According to r²SCAN on HSE06 geometries, a Cr substitutional on Sn in rutile SnO2 (charge +2, spin 1, about C2v symmetry, nucleus: Sn with 6 O at 2.02 to 2.21 Å, 4.08 Å from the atom with the most spin, mean of 2 alike) (remark: the isotropic part lacks core polarization) has an isotropic ¹¹⁹Sn hyperfine coupling a of 62.4 MHz and an axial ¹¹⁹Sn hyperfine coupling b (A∥ = a + 2b) of 2.95 MHz.